We ran PBEsol on VSiC₂ (P3m1) (biaxially strained by +1.6% in the (0001) plane) and found that its electronic density of states near the Fermi level (within about 0.2 eV) is 0.392 states/eV per atom, its strain-induced change in total energy is 6.429 meV/atom and its mean in-plane normal stress in the tension-positive convention is 6.065 GPa.

We ran rev-vdW-DF2 on ordered SnSe₀.₇₅Te₀.₂₅ (Pm) (constrained to the Ge₄Se₃Te lattice) and found that its electronic density of states near the Fermi level (within about 0.2 eV) is 0.070 states/eV per atom.

We ran PBE on TaW₂ (Fmmm) and found that its electronic density of states near the Fermi level (within about 0.2 eV) is 0.463 states/eV per atom and its average vF is 7.434 10⁵ m/s.

We ran PBEsol on purple gold (AuAl₂) (constrained to the AuGa₂ lattice) and found that its electronic density of states near the Fermi level (within about 0.2 eV) is 0.308 states/eV per atom, its average vF is 10.90 10⁵ m/s, its Voigt–Reuss–Hill shear modulus is 39.49 GPa, its Hill-averaged Young's modulus is 103.7 GPa, its elastic stiffness coefficient c11 is 129.2 GPa and its elastic stiffness coefficient c12 is 73.95 GPa.

When Al₄CuPt (P4/mmm) is calculated with revTPSS, the electronic density of states near the Fermi level (within about 0.2 eV) is 0.357 states/eV per atom.

We ran r²SCAN on ReTiGe (P6̄2m) and found that its electronic density of states near the Fermi level (within about 0.2 eV) is 0.215 states/eV per atom.

When TaWCN (Pmm2) (+1.5% uniaxial strain along [001]) is calculated with r²SCAN, the electronic density of states near the Fermi level (within about 0.2 eV) is 0.087 states/eV per atom.

When GaZn₃Ni₃Sb (Amm2) ((001) in-plane biaxial strain of +2.4%, no out-of-plane cell relaxation) is calculated with WC, the electronic density of states near the Fermi level (within about 0.2 eV) is 0.429 states/eV per atom.

We ran vdW-DF2 on TiV2Si2C5 (R3m) and found that its electronic density of states near the Fermi level (within about 0.2 eV) is 0.530 states/eV per atom.

When Pd2Ni2AuIn5 (Pm) is calculated with LAK (remark: doubtful), the electronic density of states near the Fermi level (within about 0.2 eV) is 0.368 states/eV per atom.

When MoCeBa₂S₆ (P4/mmm) is calculated with PBEsol, the electronic density of states near the Fermi level (within about 0.2 eV) is 0.423 states/eV per atom.

When MoSi2-type CuHf₂ (I4/mmm) (biaxially strained by -0.8% in the (001) plane) is calculated with PBEsol, the electronic density of states near the Fermi level (within about 0.2 eV) is 0.511 states/eV per atom, the average vF is 4.120 10⁵ m/s, the strain-induced change in total energy is 1.223 meV/atom and the mean in-plane normal stress in the tension-positive convention is -1.429 GPa.